Calculated properties

At the rev-vdW-DF2 level, CH₃NC(CH₃)O adsorbed on the Rh(111) surface shows a shortest N–Rh bond length between adsorbate and surface of 2.05 angstrom, a shortest O–Rh bond length between adsorbate and surface of 2.05 angstrom, a longest carbon-nitrogen bond length in the adsorbate of 1.46 angstrom, a r(C–C) within the adsorbate of 1.51 angstrom and a C-O bond length of the adsorbed species of 1.29 angstrom.